Q: What does ωB97M-V with measured sublimation enthalpies and rev-vdW-DF2's formation energy of the solid give for the reaction Al(CH3CH(CH2)CH3)3(g) + Co(Me-amd)2(g) → CoAl(s) + CH3CH(CH3)CH3(g) + 2 CH3C(CH2)CH3(g) + 1/4 CH3CCH(g) + 13/4 CH3CN(g) + 3/4 HCN(g) + 15/4 H2(g) (Me-amd: N,N'-dimethylacetamidinate) (remark: this method missed its lab check)?
A: The heat of reaction at 298 K (ΔH) is 2.41 eV.

Task: estimate the optB88-vdW//rev-vdW-DF2 result for V4O7 in P-1 (remark: not checked against measurements; open d shells are described poorly without a U).
Answer: formation free energy at 200 °C including harmonic vibrational contributions, with solid V and O2 gas at 1 bar as reference states -2.304 eV per atom, formation free energy at 300 °C including harmonic vibrational contributions, with solid V and O2 gas at 1 bar as reference states -2.244 eV per atom and formation free energy at 400 °C including harmonic vibrational contributions, with solid V and O2 gas at 1 bar as reference states -2.185 eV per atom